Simulation summary

Q: What does TASK give for Rh substituting for Ag in delafossite AgInO2 (R-3m) (1 in 7)?
A: The M_tot per cell is 2 μB and the largest local spin magnetic moment μ_spin is 1.752 μB.

Q: What does GGA-PBEsol give for a Ca-for-La substitution in Sr2LaTaO6 (P2_1/c) (site fraction 1/4)?
A: The M_tot per cell is 1 μB and the largest local spin magnetic moment μ_spin is 0.096 μB.

Q: What does r2SCAN+rVV10 give for a Cl-for-O substitution (3-fold site) in V2O5 (C2/m) (site fraction 1/20)?
A: The M_tot per cell is 1 μB and the largest local spin magnetic moment μ_spin is 0.461 μB.

Task: estimate the r²SCAN result for a Pb-for-Ag substitution in Ag2IrF6 (P-31m) (dopant: Pb, 8.33%).
Answer: M_tot per cell 5 μB and largest local spin magnetic moment μ_spin 0.479 μB

Task: estimate the vdW-DF result for a neutral Ga-on-Cu antisite in PdCuGaO4 (Imma) (28-atom cell).
Answer: M_tot per cell 0.081 μB and largest local spin magnetic moment μ_spin 0.013 μB

Q: What does r²SCAN give for an Ag-for-Pb substitution in PbTi3O7 (P2_1/m) (site fraction 1/4)?
A: The M_tot per cell is 1 μB and the largest local spin magnetic moment μ_spin is 0.417 μB.

Task: estimate the r²SCAN result for a Bi-for-Mn substitution in MnZn2WO6 (R3) (site fraction 1/4) (remark: not the ground state).
Answer: M_tot per cell 14 μB and largest local spin magnetic moment μ_spin 4.244 μB

Task: estimate the r²SCAN result for a neutral Ca-on-Rb antisite in Rb2CaNiF6 (Fm-3m) (supercell size: 30 atoms).
Answer: M_tot per cell 5 μB and largest local spin magnetic moment μ_spin 1.710 μB

Q: What does GGA-PBEsol give for a Cl-for-O substitution in CdCoC2O6 (R-3) (site fraction 1/24)?
A: The M_tot per cell is 11 μB and the largest local spin magnetic moment μ_spin is 2.492 μB.

Task: estimate the r²SCAN result for a neutral Gd monovacancy (5-fold site) in Gd2Cl3 (C2/m) (supercell size: 30 atoms).
Answer: M_tot per cell 80 μB and largest local spin magnetic moment μ_spin 7.162 μB

Task: estimate the HSE result for a neutral F monovacancy in CuF3 (P6_322) (supercell size: 24 atoms) (remark: doubtful: the cells may be in different spin or electronic states, so their differences needn't come from the stated change).
Answer: M_tot per cell 1 μB

Q: What does r2SCAN+D3(BJ)-ATM give for a C-for-N substitution (site 3 of 6) in Sc4In3AlN8 (Pmm2) (site fraction 1/16) (remark: doubtful)?
A: The M_tot per cell is 0.094 μB and the largest local spin magnetic moment μ_spin is 0.028 μB.

Q: What does vdW-DF2 give for As substituting for Se in BaYAgS2Se (Cmcm) (1 in 6) (remark: doubtful: the moment doesn't fit the electron count, so bands are partly filled on this k-mesh)?
A: The M_tot per cell is 0.646 μB and the largest local spin magnetic moment μ_spin is 0.253 μB.

Task: estimate the LDA result for As substituting for S in a sheet of YZnPS (1 in 8) (remark: doubtful: the moment doesn't fit the electron count, so bands are partly filled on this k-mesh).
Answer: M_tot per cell 0.778 μB and largest local spin magnetic moment μ_spin 0.185 μB

Task: estimate the r2SCAN+D3(BJ) result for a neutral Bi monovacancy in a sheet of BiRhBr6 (supercell size: 32 atoms).
Answer: M_tot per cell 3 μB and largest local spin magnetic moment μ_spin 0.338 μB

Q: What does r²SCAN give for a neutral Hf interstitial in VHf3TaS10 (P3m1) (45-atom cell) (remark: doubtful)?
A: The M_tot per cell is 3.41 μB.

Task: estimate the r2SCAN+rVV10 result for a neutral Mn self-interstitial in Cs2SrMnBr6 (P-3m1) (supercell size: 30 atoms).
Answer: M_tot per cell 18 μB and largest local spin magnetic moment μ_spin 4.602 μB

Q: What does r2SCAN+rVV10 give for a neutral Cr monovacancy (site 4 of 4) in KCr3S5 (C2/m) (supercell size: 36 atoms) (remark: not the ground state)?
A: The M_tot per cell is 30 μB and the largest local spin magnetic moment μ_spin is 2.864 μB.

Q: What does r2SCAN+D3(BJ)-ATM give for a neutral Hf monovacancy in HfZrVS6 (R3) (supercell size: 36 atoms)?
A: The M_tot per cell is 0.000 μB and the largest local spin magnetic moment μ_spin is 0.000 μB.

Task: estimate the LDA result for a neutral Ga-on-As antisite (site 3 of 3) in In3GaP2As2 (P-4m2) (32-atom cell) (remark: doubtful).
Answer: M_tot per cell 0.000 μB

Task: estimate the r²SCAN result for neutral Cu at an interstitial site in Zn7S4Te3 (R3m) (supercell size: 42 atoms) (remark: doubtful: the moment doesn't fit the electron count, so bands are partly filled on this k-mesh).
Answer: M_tot per cell 0.750 μB and largest local spin magnetic moment μ_spin 0.102 μB

Task: estimate the rVV10 result for Zr substituting for Bi (site 1 of 3) in Sc2Bi3SbTe9 (Cm) (16.7% Zr).
Answer: M_tot per cell 1 μB and largest local spin magnetic moment μ_spin 0.459 μB

Q: What does r2SCAN+rVV10 give for Ir substituting for Pt in TiMnPtAl (F-43m) (1 in 8) (remark: doubtful: the moment doesn't fit the electron count, so bands are partly filled on this k-mesh)?
A: The M_tot per cell is 20.11 μB and the largest local spin magnetic moment μ_spin is 3.949 μB.

Task: estimate the GGA-PBEsol result for a neutral Si monovacancy in LaFe2Si (R3m) (supercell size: 32 atoms) (remark: doubtful).
Answer: M_tot per cell 14.37 μB

Q: What does r2SCAN+D3(BJ)-ATM give for Te substituting for Br in Sr2CuO2Br (R-3m) (1 in 4)?
A: The M_tot per cell is 1 μB and the largest local spin magnetic moment μ_spin is 0.234 μB.

Q: What does r²SCAN give for a Cr-for-Ti substitution (site 1 of 2) in HfTi2NbN4 (P4mm) (site fraction 1/8) (remark: doubtful)?
A: The M_tot per cell is 1.734 μB.

Q: What does r2SCANh give for a neutral Pb vacancy in Cs2PbCl2At2 (I4/mmm) (35-atom cell) (remark: doubtful)?
A: The M_tot per cell is 2 μB.

Q: What does r²SCAN give for a neutral Ba monovacancy (site 1 of 3) in Ba3MgTaNbO9 (P3m1) (supercell size: 30 atoms)?
A: The M_tot per cell is 2 μB and the largest local spin magnetic moment μ_spin is 0.399 μB.

Q: What does GGA-PBEsol give for a Hf-for-U substitution in hexagonal U3O8 (dopant: Hf, 11.1%)?
A: The M_tot per cell is 4 μB and the largest local spin magnetic moment μ_spin is 0.448 μB.

Q: What does r²SCAN give for a neutral Al monovacancy (site 1 of 2) in InAl3N4 (Amm2) (supercell size: 32 atoms)?
A: The M_tot per cell is 3 μB and the largest local spin magnetic moment μ_spin is 0.594 μB.

Task: estimate the r²SCAN result for Li substituting for Mg in Mg2C3 (Pnnm) (1 in 16) (remark: doubtful: the moment doesn't fit the electron count, so bands are partly filled on this k-mesh).
Answer: M_tot per cell 0.778 μB and largest local spin magnetic moment μ_spin 0.050 μB

Q: What does GGA-PBEsol give for an Al-for-Zn substitution in Sr2ZnNSb (P2_1/m) (site fraction 1/8) (remark: doubtful)?
A: The M_tot per cell is 0.000 μB and the largest local spin magnetic moment μ_spin is 0.000 μB.